First-principles data

Calculations on a surface O atom (bonded to H and Si, and to W of the adsorbate; donating an H bond to O; 0.2 Å below the adsorbate-free surface's top heavy atom) beside intact adsorbed WO2Cl2 on (101) face of alpha-cristobalite SiO₂ carrying 4.9 hydroxyls per square nanometre as single silanols (θ = 0.61 nm⁻²) with PBEsol ΔSCF on r²SCAN+rVV10 geometries (remark: its lab check passed, but had no case like this) yield an O 1s binding energy (referenced to the vacuum level of the adsorbate-free surface, calibrated to one measured line) of 538.86 eV and an E_B(O 1s) − E_B(substrate O 1s) of 0.92 eV.